- cubic CoCr2 (No. 227), -0.5% (111) biaxial strain: HSE06 energy relative to the unstrained cell 0.941 meV/atom, mean in-plane stress, positive in tension -2.683 GPa
- monoclinic Y2O3 (C2/m), +2.25% shear strain between [100] and [010]: r2SCAN energy relative to the unstrained cell 2.164 meV/atom, shear stress 2.240 GPa